Calculated properties

* lutetium niobate (LuNbO4) in P21, (001) surface plane, 10.7-Å-thick slab: GGA-PBEsol EA 0.9 eV
* Sb4Se3Te3 in C2/m, sheet, 2 layers: SCAN EA 4.6 eV
* β-tin nitride, (0001) surface plane, 3.5-Å-thick slab: r²SCAN EA 4.9 eV
* HZO (HfZrO4) in I-4m2, (100) surface plane, 8.0-Å-thick slab: HSE06@PBE EA 2.0 eV
* chalcopyrite MgSnAs2 in I-42d, (110) surface, 8.7 Å film: revPBE+D3(BJ) EA 4.2 eV
* zinc-blende GaAs in F-43m, (110) surface, 10.2 Å film: r²SCAN EA 4.1 eV; vs lab value: electron affinity 4 eV ((110) face, disordered oxygen-covered surface, in UHV)
* InGa3AlAs5 in Cm, (010) surface plane, 8.3-Å-thick slab: HSE06@PBE EA 3.7 eV
* MgCd2S3 in Pmn21, (100) surface plane, 8.2-Å-thick slab: GGA-PBEsol EA 4.0 eV
* lead(II) oxide (PbO) in Pmn21, two-dimensional crystal, 4 layers thick: vdW-DF2 EA 2.8 eV
* B3 titanium carbide, (110) surface plane, 11.6-Å-thick slab: HSE EA 3.1 eV
* Ag2O, (111) film, about 11 Å thick: HSE06+D3(BJ) EA 4.2 eV
* HCdOCl in P63mc, (11-20) surface plane, 3.7-Å-thick slab: r²SCAN EA 3.8 eV
* SnSiO4 in Pmn21, (100) surface plane, 4.4-Å-thick slab: GGA-PBE EA 6.6 eV
* Al3PAs2 in I-4m2, (100) surface, 7.9 Å film: RPBE EA 4.0 eV
* GeSiO4 in P-421m, (100) surface plane, 8.7-Å-thick slab: GGA-PBE EA 5.5 eV
* α-lead dioxide in Pbcn, (100) surface plane, 10.1-Å-thick slab: HSE EA 7.7 eV